Computed values

formula	case	method	remark	result
ZB InP	Ga dopant on a P site (Ga_P), spin-polarized, total moment 0 μB at charge state +4 and 1 μB at charge state +3, not the lowest-energy structure but a metastable one at charge state +3	HISS	it has rearranged away from the named sites; one charge is never the lowest (negative U); such barriers missed their lab check, and real ones can be far lower	classical h⁺ capture barrier (CCD curve crossing, q_initial = +3) 0.01 eV; Marcus activation energy for hole capture by the defect in charge state +3 0.04 eV
cuprite Cu2O	Cl dopant on an O site (Cl_O), q = +1	r²SCAN	such values missed their lab check, which had only other elements	Cu 2p binding-energy shift from the defect-free crystal in the initial-state approximation (average of 4 atoms 2.1 Å from the defect center) 0.89 eV; Cu 2p binding-energy shift from the defect-free crystal in the initial-state approximation (average of 12 atoms 3.5 Å from the defect center) 0.59 eV
reaction of aqueous OH⁻ with SiH2(SiH3)-Cl (a cluster model of Si after halogen etching) that breaks the Si-Cl bond	reactants plus 3 explicit H2O, etchant conc. 1 M, direct non-adduct route	ωB97M-V/SMD//B3LYP-D4	this method missed its lab check; no saddle was found, so a constrained structure stands in for it; in ωB97M-V/SMD it lies below a neighboring minimum, so is no barrier from that side	relative free energy of the TS (Si-O formation, Si-Cl cleavage and H transfer, separated reactants = 0, 25 °C) 28.6 kJ/mol
amorphous HfO2 with 6.7 OH/nm²	reaction C4H4N* + H2O → pyrrole + OH* at a full inhibitor layer of pyrrole (bound by pyrrole + OH* → C4H4N* + H2O; 3.3 per nm²), lateral cell area 1.19 nm², under 10 Pa of gas	transition-state theory on HSE06-D3(BJ)//r2SCAN+rVV10	r2SCAN+rVV10 missed its lab check on layers' densities and losses; one patch of a glass that a learned potential made	−kB d ln k_des/d(1/T) of the gaseous product at 250 °C 0.94 eV; log10 of the desorption rate constant of the gaseous product in s⁻¹ at 250 °C 7.6
interstitial hydrogen in amorphous InGaZnO4 quenched at 3 K/ps	168-atom supercell, sample 6	DD-PBE0	a learned potential made the glass; the activation energy is too high, to judge by measurements	activation energy for long-range migration out of the deepest trap site, charge +1 1.66 eV
S substituting for one Mo atom 4.0 Å beneath the stepped Mo(321) surface	-	BEEF-vdW on rescaled rev-vdW-DF2 geometries	the same calculation in rev-vdW-DF2 missed its lab check on pure metals	formation energy of substitutional S on the Mo site relative to H2S(g) − H2(g) and Mo(s) 1.49 eV
amorphous In-Zn-O with In:Zn = 1:5	O atom (bonded to 2 In and 2 Zn at 1.97 to 2.25 Å), quenched, defect-free, sample ID 2	r2SCAN with semicore states	such values missed their lab check; a learned potential made the glass	¹⁷O QCC (C_Q) 1.61 MHz
CH3NH2 adsorbed on Al/Ir-terminated IrAl(110)	-	detailed balance with unit sticking on rev-vdW-DF2	this method missed its lab check on binding energies	log10 k_des (s⁻¹) at 200 °C 5.8; log10 k_des (s⁻¹) at 300 °C 7.7; log10 k_des (s⁻¹) at 400 °C 9.0